formula, case, method, remark, breaking Ta-F bond distance at the TS [Å], ZPVE correction to the forward barrier height [eV]
the reaction TaF* → Ta* + F* on Al-terminated Al3Ta(110) precovered with 8.6 F per nm², 1.4 nm² cell, rev-vdW-DF2, "the barrier may be too high, as the path starts above the reactants' lowest state; the saddle has no imaginary mode on a rigid slab; the surface itself rearranges; the layer rearranges into a higher form than its reference, and a lower one may exist", 3.23, -0.01